Computed values

orthorhombic ordered Ta0.5Nb0.5O2 in Pmmm, orthorhombic, +0.5% uniaxial deformation along [010] by rev-vdW-DF2 -> density of states within about 0.4 eV of the Fermi level 0.410 states/eV per atom
orthorhombic lead ruthenium oxide PbRu3O8 in Cmmm, orthorhombic, under biaxial strain of -1.5% in the (001) plane, other dimensions fixed by DFT-PBE -> density of states within about 0.4 eV of the Fermi level 0.590 states/eV per atom, energy relative to the unstrained cell 6.863 meV/atom, mean in-plane stress, positive in tension -6.251 GPa
orthorhombic lead ruthenium oxide PbRuO4 in Cmmm, orthorhombic by AM05 -> density of states within about 0.4 eV of the Fermi level 0.484 states/eV per atom, largest spin moment on one atom 1.276 μB
monoclinic ordered Sn0.125Si0.875 in P2_1/m, monoclinic, -0.8% uniaxial deformation along [001] by GFN1-xTB (tight binding) -> density of states within about 0.4 eV of the Fermi level 0.125 states/eV per atom, energy relative to the unstrained cell 0.488 meV/atom, uniaxial stress, positive in tension -0.956 GPa
orthorhombic niobium tungsten hafnium oxide NbWHf2O8 in Immm, orthorhombic, keeping the NbWTi2O8 lattice by DFT-PBE -> density of states within about 0.4 eV of the Fermi level 0.444 states/eV per atom
orthorhombic MgGePb2N4 in Aem2, orthorhombic by optB88-vdW -> density of states within about 0.4 eV of the Fermi level 0.285 states/eV per atom, energy relative to the I-4 order 8.678 meV/atom
monoclinic ordered Ta1.5Nb1.5CN2 in Cm, monoclinic, at 5 GPa by DFT-PBEsol -> density of states within about 0.4 eV of the Fermi level 0.329 states/eV per atom
Ti5Nb2NiSi8 in Pm by DFT-PBEsol -> density of states within about 0.4 eV of the Fermi level 0.478 states/eV per atom
hexagonal InB2As3 in P-6m2, hexagonal, at 4 GPa by PBE+D3(BJ) -> density of states within about 0.4 eV of the Fermi level 0.288 states/eV per atom
trigonal Fe3Co10Pt intermetallic in P3m1, trigonal by DFT-PBEsol -> density of states within about 0.4 eV of the Fermi level 1.177 states/eV per atom, spin polarisation near the Fermi level -38.56 %, largest spin moment on one atom 2.354 μB
hexagonal YTaFe4 intermetallic in P-6m2, hexagonal, NSP calculation by DFT-PBE -> density of states within about 0.4 eV of the Fermi level 1.615 states/eV per atom, energy relative to the ferromagnetic start 134.5 meV per Fe atom
orthorhombic tungsten titanium molybdenum selenide W2TiMoSe8 in Pmm2, orthorhombic, under biaxial strain of +2% in the (010) plane, other dimensions fixed by DFT-PBE -> density of states within about 0.4 eV of the Fermi level 0.300 states/eV per atom